1. epsilon-W2C: BEEF-vdW DOS within ~0.2 eV of EF 0.580 states/eV per atom
2. Ba4TeI4 [No. 12], (0 1 0) facet, 7.3-Å-thick slab: HSEsol DOS within ~0.2 eV of EF 0.589 states/eV per atom
3. USbS [No. 129], (1 0 0) facet, 6.0-Å-thick slab: DFT (PBEsol) DOS within ~0.2 eV of EF 1.956 states/eV per atom, near-EF spin polarization 85.94 %, max. atomic spin moment ms 1.958 μB
4. CaAg2Ga [No. 62], (1 0 0) facet, 7.7-Å-thick slab: r2SCAN meta-GGA (remark: doubtful) DOS within ~0.2 eV of EF 0.455 states/eV per atom